Calculated properties

Task: estimate the HISS result for Zn on Al's site next to interstitial H in α-Al2O3 (R-3c) (net spin 0 μB at charge 0 and 1 μB at charge -1, in a metastable form at charge -1) (remark: one charge is never the lowest (negative U); such values missed their lab check).
Answer: Franck–Condon shift d_FC in charge state 0, from the geometry of charge state -1 5.05 eV

Q: What does HISS give for Mg on Ge's site in α-quartz GeO2 (P3121) (net spin 0 μB at charge 0 and 1 μB at charge -1, in a metastable form at charge -1) (remark: it has rearranged away from the named sites; from an extrapolated curve; such values missed their lab check)?
A: The Franck–Condon shift d_FC in charge state -1, from the geometry of charge state 0 is 2.39 eV.

Q: What does HISS give for Si on As's site next to a vacancy of Ga in zinc-blende GaAs (F-43m) (net spin 0 μB at charge -2 and 1 μB at charge -3) (remark: the pair isn't bound at some charges; such values missed their lab check)?
A: The Franck–Condon shift d_FC in charge state -2, from the geometry of charge state -3 is 0.19 eV, the S (q = -2, from the q = -3 geometry) is 10, the ħΩ (charge -2, -2/-3 configuration coordinate) is 18 meV, the Franck–Condon shift d_FC in charge state -3, from the geometry of charge state -2 is 0.20 eV, the S (q = -3, from the q = -2 geometry) is 11 and the ħΩ (charge -3, -2/-3 configuration coordinate) is 17 meV.

Task: estimate the DFT-HSE06 result for the H_i-Y_Hf associate in monoclinic hafnium dioxide (total spin moment of 1 μB in the -1 charge state and 0 μB in the -2 charge state, with a metastable structure in the -1 charge state) (remark: one charge is never the lowest (negative U); the pair isn't bound at some charges; such values missed their lab check).
Answer: Franck–Condon shift d_FC in charge state -1, from the geometry of charge state -2 1.66 eV, S (q = -1, from the q = -2 geometry) 53, ħΩ (charge -1, -1/-2 configuration coordinate) 28 meV, Franck–Condon shift d_FC in charge state -2, from the geometry of charge state -1 2.06 eV, S (q = -2, from the q = -1 geometry) 53 and ħΩ (charge -2, -1/-2 configuration coordinate) 36 meV

Q: What does DFT-r2SCAN give for the O_i-Si_C associate in 4H-carborundum (hexagonal C site, spin moment 1 μB in charge state -1 and 0 μB in charge state -2) (remark: one charge is never the lowest (negative U); such values missed their lab check)?
A: The Franck–Condon shift d_FC in charge state -1, from the geometry of charge state -2 is 0.67 eV, the S (q = -1, from the q = -2 geometry) is 14, the ħΩ (charge -1, -1/-2 configuration coordinate) is 43 meV, the Franck–Condon shift d_FC in charge state -2, from the geometry of charge state -1 is 0.67 eV, the S (q = -2, from the q = -1 geometry) is 14 and the ħΩ (charge -2, -1/-2 configuration coordinate) is 42 meV.

Q: What does HISS give for the Si_i-B_Si associate in elemental silicon-I (total magnetic moment 0 μB for q = +1 and 1 μB for q = 0) (remark: one charge is never the lowest (negative U); from an extrapolated curve; such values missed their lab check)?
A: The Franck–Condon shift d_FC in charge state 0, from the geometry of charge state +1 is 0.84 eV and the S (q = 0, from the q = +1 geometry) is 36.

Q: What does DFT-r2SCAN give for the Vac_Te defect in zinc-blende ZnTe (total magnetic moment 0 μB for q = +2 and 1 μB for q = +1) (remark: one charge is never the lowest (negative U); such values missed their lab check)?
A: The Franck–Condon shift d_FC in charge state +2, from the geometry of charge state +1 is 0.91 eV and the Franck–Condon shift d_FC in charge state +1, from the geometry of charge state +2 is 0.55 eV.

Task: estimate the HISS result for the P_Si-P_Si associate in β-trisilicon tetranitride (total magnetic moment 1 μB for q = -1 and 0 μB for q = -2) (remark: it has rearranged away from the named sites; one charge is never the lowest (negative U); such values missed their lab check).
Answer: Franck–Condon shift d_FC in charge state -1, from the geometry of charge state -2 1.44 eV, S (q = -1, from the q = -2 geometry) 28, ħΩ (charge -1, -1/-2 configuration coordinate) 47 meV, Franck–Condon shift d_FC in charge state -2, from the geometry of charge state -1 1.34 eV, S (q = -2, from the q = -1 geometry) 22 and ħΩ (charge -2, -1/-2 configuration coordinate) 55 meV

Task: estimate the DFT-r2SCAN result for the N_i defect in ordered Hf0.5Zr0.5O2 (Pc, #7) (total spin moment of 0 μB in the +3 charge state and 1 μB in the +2 charge state, with a metastable structure in the +2 charge state) (remark: such values missed their lab check).
Answer: Franck–Condon shift d_FC in charge state +3, from the geometry of charge state +2 1.41 eV

Q: What does DD-r²SCAN give for the Au_Mg defect in cubic magnesia (Fm-3m, #225) (total magnetic moment 1 μB for q = +2 and 2 μB for q = +1) (remark: the spin is unsure; a lower electronic state was found; such values missed their lab check)?
A: The Franck–Condon shift d_FC in charge state +2, from the geometry of charge state +1 is 1.56 eV, the S (q = +2, from the q = +1 geometry) is 22, the ħΩ (charge +2, +2/+1 configuration coordinate) is 67 meV, the Franck–Condon shift d_FC in charge state +1, from the geometry of charge state +2 is 1.73 eV, the S (q = +1, from the q = +2 geometry) is 25 and the ħΩ (charge +1, +2/+1 configuration coordinate) is 63 meV.

Q: What does DFT-HSE06 give for the N_i-H_i associate in wurtzite gallium(III) nitride (P6_3mc, #186) (total magnetic moment 0 μB for q = +2 and 1 μB for q = +1) (remark: the pair isn't bound at some charges; such values missed their lab check)?
A: The Franck–Condon shift d_FC in charge state +2, from the geometry of charge state +1 is 0.77 eV, the S (q = +2, from the q = +1 geometry) is 23, the ħΩ (charge +2, +2/+1 configuration coordinate) is 29 meV, the Franck–Condon shift d_FC in charge state +1, from the geometry of charge state +2 is 1.08 eV, the S (q = +1, from the q = +2 geometry) is 26 and the ħΩ (charge +1, +2/+1 configuration coordinate) is 39 meV.

Q: What does DFT-r2SCAN give for a vacancy of B in BN (F-43m) (net spin 2 μB at charge +1 and 3 μB at charge 0, in a metastable form at charge +1) (remark: may be a broken-symmetry spin state; one charge would lose its carrier to a band; such values missed their lab check)?
A: The Franck–Condon shift d_FC in charge state +1, from the geometry of charge state 0 is 0.23 eV, the S (q = +1, from the q = 0 geometry) is 1.9, the ħΩ (charge +1, +1/0 configuration coordinate) is 86 meV, the Franck–Condon shift d_FC in charge state 0, from the geometry of charge state +1 is 0.24 eV, the S (q = 0, from the q = +1 geometry) is 1.9 and the ħΩ (charge 0, +1/0 configuration coordinate) is 92 meV.

Q: What does DFT-HSE06 give for the Ga_i defect in zinc-blende gallium(III) phosphide (total magnetic moment 0 μB for q = +3 and 1 μB for q = +2) (remark: such values missed their lab check)?
A: The Franck–Condon shift d_FC in charge state +3, from the geometry of charge state +2 is 0.14 eV, the S (q = +3, from the q = +2 geometry) is 4.4, the ħΩ (charge +3, +3/+2 configuration coordinate) is 30 meV, the Franck–Condon shift d_FC in charge state +2, from the geometry of charge state +3 is 0.14 eV, the S (q = +2, from the q = +3 geometry) is 4.1 and the ħΩ (charge +2, +3/+2 configuration coordinate) is 31 meV.

Q: What does HISS give for the Vac_Zn-Ag_Zn associate in wurtzite zinc(II) oxide (P6_3mc, #186) (total magnetic moment 1 μB for q = -2 and 0 μB for q = -3) (remark: the pair isn't bound at some charges; an unsure charge correction; such values missed their lab check)?
A: The Franck–Condon shift d_FC in charge state -2, from the geometry of charge state -3 is 1.29 eV, the S (q = -2, from the q = -3 geometry) is 53, the ħΩ (charge -2, -2/-3 configuration coordinate) is 22 meV, the Franck–Condon shift d_FC in charge state -3, from the geometry of charge state -2 is 1.09 eV, the S (q = -3, from the q = -2 geometry) is 35 and the ħΩ (charge -3, -2/-3 configuration coordinate) is 27 meV.

Q: What does HISS give for the H_i defect in cubic scandium(III) oxide (Ia-3, #206) (total magnetic moment 0 μB for q = +1 and 1 μB for q = 0) (remark: one charge is never the lowest (negative U); from an extrapolated curve; such values missed their lab check)?
A: The Franck–Condon shift d_FC in charge state 0, from the geometry of charge state +1 is 4.09 eV.

Q: What does DFT-r2SCAN give for the Zr_Si-Zr_Si associate in quartz (silicon dioxide) (P3_221, #154) (total spin moment of 0 μB in the 0 charge state and 1 μB in the -1 charge state, with a metastable structure in the -1 charge state) (remark: the same atoms are lower as another defect; the pair isn't bound at some charges; such values missed their lab check)?
A: The Franck–Condon shift d_FC in charge state 0, from the geometry of charge state -1 is 1.30 eV.

Task: estimate the DFT-r2SCAN result for the N_O defect in hexagonal lanthanum(III) oxide (P-3m1, #164) (total spin moment of 0 μB in the +7 charge state and 1 μB in the +6 charge state, with a metastable structure in the +6 charge state) (remark: it has rearranged away from the named sites; one charge is never the lowest (negative U); an unsure charge correction; such values missed their lab check).
Answer: Franck–Condon shift d_FC in charge state +7, from the geometry of charge state +6 1.07 eV, S (q = +7, from the q = +6 geometry) 55, ħΩ (charge +7, +7/+6 configuration coordinate) 15 meV, Franck–Condon shift d_FC in charge state +6, from the geometry of charge state +7 0.96 eV, S (q = +6, from the q = +7 geometry) 48 and ħΩ (charge +6, +7/+6 configuration coordinate) 15 meV

Q: What does DFT-HSE06 give for the Ca_In defect in bixbyite indium sesquioxide (Ia-3, #206) (In site, CN = 6 (O), d_avg = 2.18 Å, M = 2 μB (q = +1), 1 μB (q = 0)) (remark: the same atoms are lower as another defect; from an extrapolated curve; such values missed their lab check)?
A: The Franck–Condon shift d_FC in charge state +1, from the geometry of charge state 0 is 0.86 eV and the S (q = +1, from the q = 0 geometry) is 30.

Q: What does DFT-r2SCAN give for W on In's site next to interstitial O in InGaZnO4 (P2/m) (with its cations ordered, on the In site with 6 O neighbours at a mean 2.19 Å, net spin 1 μB at charge +2 and 0 μB at charge +1, in a metastable form at charge +1) (remark: one charge is never the lowest (negative U); from an extrapolated curve; such values missed their lab check)?
A: The Franck–Condon shift d_FC in charge state +2, from the geometry of charge state +1 is 1.09 eV and the S (q = +2, from the q = +1 geometry) is 46.

Q: What does DD-r²SCAN give for the P_Se defect in zinc-blende ZnSe (F-43m, #216) (total magnetic moment 0 μB for q = +1 and 1 μB for q = 0) (remark: such values missed their lab check)?
A: The Franck–Condon shift d_FC in charge state 0, from the geometry of charge state +1 is 2.65 eV.

Q: What does DFT-r2SCAN give for Ge on Si's site in Si2N2O (Cmc21) (net spin 0 μB at charge 0 and 1 μB at charge -1) (remark: one charge is never the lowest (negative U); such values missed their lab check)?
A: The Franck–Condon shift d_FC in charge state 0, from the geometry of charge state -1 is 2.21 eV, the S (q = 0, from the q = -1 geometry) is 59, the ħΩ (charge 0, 0/-1 configuration coordinate) is 34 meV, the ħΩ (charge -1, 0/-1 configuration coordinate) is 37 meV and the emission bandwidth at 0 K for hole capture by a center of charge -1 is 0.70 eV.

Task: estimate the DFT-r2SCAN result for Sn on Y's site in cubic Y2O3 (Ia-3) (on the Y site with 6 O neighbours at a mean 2.28 Å, net spin 1 μB at charge -2 and 0 μB at charge -3) (remark: one charge is never the lowest (negative U); such values missed their lab check).
Answer: Franck–Condon shift d_FC in charge state -2, from the geometry of charge state -3 0.85 eV, S (q = -2, from the q = -3 geometry) 22, ħΩ (charge -2, -2/-3 configuration coordinate) 30 meV, Franck–Condon shift d_FC in charge state -3, from the geometry of charge state -2 0.83 eV, S (q = -3, from the q = -2 geometry) 22 and ħΩ (charge -3, -2/-3 configuration coordinate) 30 meV

Q: What does HISS give for the H_i-Ti_Al associate in 2H-aluminium nitride (total magnetic moment 0 μB for q = 0 and 1 μB for q = -1) (remark: such values missed their lab check)?
A: The Franck–Condon shift d_FC in charge state 0, from the geometry of charge state -1 is 0.84 eV, the S (q = 0, from the q = -1 geometry) is 9.3, the ħΩ (charge 0, 0/-1 configuration coordinate) is 85 meV, the Franck–Condon shift d_FC in charge state -1, from the geometry of charge state 0 is 0.85 eV, the S (q = -1, from the q = 0 geometry) is 9.8 and the ħΩ (charge -1, 0/-1 configuration coordinate) is 81 meV.

Task: estimate the HISS result for Al on Ge's site next to N on Ge's site in diamond-cubic Ge (Fd-3m) (net spin 1 μB at charge -1 and 0 μB at charge -2) (remark: one charge is never the lowest (negative U); such values missed their lab check).
Answer: Franck–Condon shift d_FC in charge state -1, from the geometry of charge state -2 0.39 eV, S (q = -1, from the q = -2 geometry) 24, ħΩ (charge -1, -1/-2 configuration coordinate) 16 meV, Franck–Condon shift d_FC in charge state -2, from the geometry of charge state -1 0.33 eV, S (q = -2, from the q = -1 geometry) 21 and ħΩ (charge -2, -1/-2 configuration coordinate) 16 meV

Q: What does DD-r²SCAN give for the S_C defect in diamond (carbon) (total magnetic moment 1 μB for q = +1 and 0 μB for q = 0) (remark: such values missed their lab check)?
A: The Franck–Condon shift d_FC in charge state +1, from the geometry of charge state 0 is 0.59 eV, the S (q = +1, from the q = 0 geometry) is 10, the ħΩ (charge +1, +1/0 configuration coordinate) is 56 meV, the Franck–Condon shift d_FC in charge state 0, from the geometry of charge state +1 is 0.50 eV, the S (q = 0, from the q = +1 geometry) is 7.6 and the ħΩ (charge 0, +1/0 configuration coordinate) is 66 meV.

Task: estimate the DFT-HSE06 result for the Al_Ti defect in rutile (titania) (total magnetic moment 2 μB for q = +1 and 1 μB for q = 0) (remark: depends on the cell's size; from an extrapolated curve; such values missed their lab check).
Answer: Franck–Condon shift d_FC in charge state +1, from the geometry of charge state 0 1.20 eV and S (q = +1, from the q = 0 geometry) 42

Q: What does DFT-r2SCAN give for Cr on Zn's site in zinc-blende ZnS (F-43m) (net spin 3 μB at charge +1 and 4 μB at charge 0) (remark: such values missed their lab check)?
A: The Franck–Condon shift d_FC in charge state +1, from the geometry of charge state 0 is 0.38 eV, the S (q = +1, from the q = 0 geometry) is 16, the ħΩ (charge +1, +1/0 configuration coordinate) is 21 meV, the Franck–Condon shift d_FC in charge state 0, from the geometry of charge state +1 is 0.40 eV, the S (q = 0, from the q = +1 geometry) is 17 and the ħΩ (charge 0, +1/0 configuration coordinate) is 21 meV.

Task: estimate the DD-RSH-CAM result for Zn on B's site in zinc-blende BP (F-43m) (remark: a charge may not be stable; unreliable, as a larger cell changes the relaxation energy greatly; this method missed its lab check on levels).
Answer: Franck-Condon shift d_FC for capture of an electron by a center of charge 0 0.15 eV

Task: estimate the DD-r²SCAN result for the Fe_Hf defect in zircon-type hafnium orthosilicate (total magnetic moment 5 μB for q = -1 and 4 μB for q = -2) (remark: such values missed their lab check).
Answer: Franck–Condon shift d_FC in charge state -1, from the geometry of charge state -2 0.98 eV, S (q = -1, from the q = -2 geometry) 17, ħΩ (charge -1, -1/-2 configuration coordinate) 48 meV, Franck–Condon shift d_FC in charge state -2, from the geometry of charge state -1 0.97 eV, S (q = -2, from the q = -1 geometry) 17 and ħΩ (charge -2, -1/-2 configuration coordinate) 47 meV

Task: estimate the DFT-r2SCAN result for the As_O defect in monoclinic zirconium oxide (at the O site with 3 Zr neighbors (average distance 2.09 Å), spin moment 0 μB in the +3 charge state and 1 μB in the +2 charge state, with the +3 charge state in a metastable structure) (remark: it has rearranged away from the named sites; one charge is never the lowest (negative U); such values missed their lab check).
Answer: Franck–Condon shift d_FC in charge state +3, from the geometry of charge state +2 1.38 eV, S (q = +3, from the q = +2 geometry) 29, ħΩ (charge +3, +3/+2 configuration coordinate) 43 meV, Franck–Condon shift d_FC in charge state +2, from the geometry of charge state +3 1.37 eV, S (q = +2, from the q = +3 geometry) 50 and ħΩ (charge +2, +3/+2 configuration coordinate) 24 meV

Task: estimate the DFT-r2SCAN result for the Ca_Sn defect in rutile stannic oxide (total magnetic moment 1 μB for q = -1 and 0 μB for q = -2) (remark: such values missed their lab check).
Answer: Franck–Condon shift d_FC in charge state -1, from the geometry of charge state -2 0.33 eV, S (q = -1, from the q = -2 geometry) 5.2, ħΩ (charge -1, -1/-2 configuration coordinate) 29 meV, Franck–Condon shift d_FC in charge state -2, from the geometry of charge state -1 0.35 eV, S (q = -2, from the q = -1 geometry) 5.6 and ħΩ (charge -2, -1/-2 configuration coordinate) 35 meV